First-principles data

r2SCAN + one-dimensional multiphonon theory with HSE06 coupling predicts that a defect pair of a P-for-C substitution and a C monovacancy in 4H-SiC (on a hexagonal C lattice site and a quasi-cubic C lattice site, respectively, total spin moment 0 μB in the +1 charge state and 1 μB in the 0 charge state) (remark: one charge is never the lowest (negative U); from an extrapolated curve; other routes probably dominate; such values missed their lab check badly, and real capture can be far faster) has a direct NMP electron capture cross section, 300 K, charge state +1 of 1.6e-15 cm² and a σp(T = 300 K) for direct multiphonon capture of a hole at a defect of charge 0 of 8.2e-20 cm².
HSE06 + one-dimensional multiphonon theory gives Zr on Ga's site next to a vacancy of O in beta-Ga2O3 (space group C2/m) (on the Ga site with 6 O neighbours at a mean 2.00 Å and the O site with 4 Ga neighbours at a mean 2.01 Å, net spin 1 μB at charge +2 and 0 μB at charge +1, in a metastable form at charge +2 and +1) (remark: one charge is never the lowest (negative U); the pair isn't bound at some charges; the host also self-traps holes; the repulsion is overstated; such values missed their lab check badly, and real capture can be far faster) a σp(T = 300 K) for direct multiphonon capture of a hole at a defect of charge +1 of 4.9e-24 cm², a σp(T = 450 K) for direct multiphonon capture of a hole at a defect of charge +1 of 9.4e-23 cm², a direct multiphonon rate coefficient for hole capture at T = 300 K into the defect with initial charge q = +1 of 2.9e-17 cm³/s and an Ea of the hole-capture cross-section σp(T) around 300 K (initial charge state q = +1) of 0.19 eV.